First-principles data

antimony trioxide (space group P21/c, no. 14) was studied in MACE-MPA-0 (machine-learned potential) (remark: doubtful: it includes the strain energy of another functional's geometry), where its relative total energy (Pccn phase taken as zero) equals 4.160 meV atom⁻¹.